* Ni2PAsS2 [P21], -1% biaxial strain in the (001) plane: PET-OMat-S (machine-learned potential) energy relative to the unstrained cell 2.082 meV/atom, mean in-plane stress, positive in tension -2.242 GPa
* orthorhombic ordered Sn<sub>0.5</sub>Si<sub>0.5</sub>O<sub>2</sub> [Cmmm], (001) biaxial strain, ε = -0.5%: PET-MAD-S 1.6 (machine-learned potential) energy relative to the unstrained cell 0.699 meV/atom, mean in-plane stress, positive in tension -2.282 GPa
* rhombohedral CdPTe<sub>3</sub> [R-3], shear strain of +3.6% between the [1-100] and [11-20] directions: rev-vdW-DF2 energy relative to the unstrained cell 2.394 meV/atom, shear stress 0.708 GPa
* monoclinic Sc<sub>5</sub>InN<sub>6</sub> [P2/m], (001) biaxial strain, ε = +0.8%: MACE-MPA-0 (machine-learned potential) energy relative to the unstrained cell 2.090 meV/atom, mean in-plane stress, positive in tension 3.529 GPa
* TaV2MoCN3 [P3m1], -1.2% biaxial strain in the (0001) plane: GGA-PBEsol (remark: doubtful: it includes the strain energy of another functional's geometry) energy relative to the unstrained cell -2.293 meV/atom
* monoclinic ordered Ta<sub>0.5</sub>Nb<sub>0.5</sub>As<sub>0.5</sub>P<sub>0.5</sub> [Cm], +1.5% strain applied along the [010] axis: GGA-PBEsol energy relative to the unstrained cell 2.459 meV/atom, uniaxial stress, positive in tension 3.409 GPa
* cubic CsO<sub>4</sub>Cl, +2.4% (001) biaxial strain, out-of-plane dimension fixed: GGA-PBE energy relative to the unstrained cell 0.649 meV/atom, mean in-plane stress, positive in tension 0.504 GPa
* trigonal ordered InAs<sub>0.5</sub>Sb<sub>0.5</sub> [P3m1], +3% (0001) biaxial strain, out-of-plane dimension fixed: GGA-PBE energy relative to the unstrained cell 17.18 meV/atom, mean in-plane stress, positive in tension 2.590 GPa
* tetragonal NbSi<sub>4</sub>C<sub>5</sub> [I-4m2], -0.5% strain applied along the [001] axis: SevenNet-0 (machine-learned potential) energy relative to the unstrained cell 0.146 meV/atom, uniaxial stress, positive in tension -0.840 GPa
* rhombohedral ordered Ga<sub>0.2</sub>Al<sub>0.8</sub>As [R3m], +1% (11-20) biaxial strain, out-of-plane dimension fixed: GGA-PBEsol energy relative to the unstrained cell 2.329 meV/atom, mean in-plane stress, positive in tension 1.661 GPa
* monoclinic NiAlF<sub>5</sub> [C2/m], (001) biaxial strain, ε = -1.6%: GGA-PBEsol (remark: doubtful) energy relative to the unstrained cell 6.470 meV/atom
* orthorhombic ordered W<sub>0.5</sub>Mo<sub>0.5</sub>O<sub>3</sub> [Imma], +1% strain applied along the [010] axis: r²SCAN (remark: doubtful) energy relative to the unstrained cell 1.933 meV/atom
* In2Ga5P7 [R3m], -0.75% biaxial strain in the (0001) plane: PET-OMat-S (machine-learned potential) energy relative to the unstrained cell 1.254 meV/atom, mean in-plane stress, positive in tension -1.201 GPa
* trigonal InGa<sub>2</sub>PAs<sub>2</sub> [P3m1], uniaxial [11-20] strain of +3%, laterally clamped: LDA energy relative to the unstrained cell 7.550 meV/atom, uniaxial stress, positive in tension 3.399 GPa
* SnSiSe4 [C2], +0.5% biaxial strain in the (001) plane: MACE-MPA-0 (machine-learned potential) energy relative to the unstrained cell 0.175 meV/atom, mean in-plane stress, positive in tension 0.168 GPa
* orthorhombic ordered Sn<sub>0.25</sub>Ge<sub>0.5</sub>Si<sub>0.25</sub>O<sub>2</sub> [Imm2], (100) biaxial strain, ε = +1.5%: GGA-PBEsol energy relative to the unstrained cell 7.452 meV/atom, mean in-plane stress, positive in tension 8.218 GPa